Simulation summary

a Ge dangling bond (backed by two Si and one Ge) near the interface of SiO2 on relaxed Si0.75Ge0.25(001) (1.4 Å into the Si0.75Ge0.25 from interface 1, total charge 0, reaction: Ge• + H2 → Ge-H + H) was studied in LC-ωPBE + transition-state theory with a kT/h prefactor (remark: one path at one site in one model; the released atom ends up bonded, not free; an end point may not be fully relaxed; the same calculation in HSE06 missed its lab check), where its log10 of the zero-point-corrected reverse rate per second (at 125 °C) equals 4.0 and its log10 of the zero-point-corrected reverse rate per second (at 400 °C) equals 7.9.